Computed values

Formula	Space group	Case	observed	Method	Result
monoclinic Zn2MgSe3	Cc	-	-	G₀W₀@r²SCAN (with r²SCAN's spin-orbit coupling added)	computed minimum direct band gap (G0W0+SOC) 3.14 eV; computed G0W0+SOC direct–fundamental gap difference 0.00 eV
celestine (SrSO4)	Pnma	-	-	hybrid DFT (HSE06)	computed VBM–CBM gap 8.21 eV
rhombohedral HgRh4Y3	R-3m	(0001)-oriented surface	-	DFT (r2SCAN)	work function φ 4.16 eV
VCoP	Pnma	-	-	DFT (r2SCAN)	formation energy per atom -0.84 eV/atom
tetragonal Al2GeTe	I-42d	temperature: 600, bands: hse06, doping: 19	-	Boltzmann transport at a constant relaxation time (r²SCAN's bands fitted to HSE06's, with spin-orbit coupling)	Seebeck coefficient at 600 K and an electron concentration of 10¹⁹ cm⁻³ in the constant relaxation time approximation -372 uV/K; conductivity effective mass m*_c for 10¹⁹ cm⁻³ n-type doping at 600 K 0.40 m0; n-type complexity factor N_v*K* at 600 K and n = 10¹⁹ cm⁻³ 3.4; (S²σ)_max for electron doping (CRTA, τ = 10 fs, T = 600 K) 25.9 μW/(cm K²); (S²σ)_max for electron doping along the highest-PF axis (CRTA, τ = 10 fs, T = 600 K) 30.5 μW/(cm K²); n-type power factor anisotropy at 600 K (best-axis peak over worst-axis value at the same doping) 1.9
orthorhombic ZnBa2As2	Ibam	-	-	r²SCAN with independent particles and HSE06's gap, at long wavelengths	IPA birefringence Δn(0) in the static limit 0.214; static refractive index in the independent-particle approximation 3.02
monoclinic Y2O3	-	-	Y2O3 (Ia-3): band gap 5.6 eV (approximate)	hybrid DFT (HSE06)	computed VBM–CBM gap 5.61 eV
tetragonal TaSiAs	P4/nmm	-	-	DFT (r2SCAN)	second-highest principal plasma energy divided by the highest 0.87; solar absorptance of a flat surface 52 %; daylight transmittance at a film thickness of 200 nm 0.00 %; −Re(ε)/Im(ε) at a wavelength of 555 nm 0.00; optical reflectivity at a wavelength of 555 nm 48 %; absolute reflectance anisotropy between polarizations at 555 nm 3 points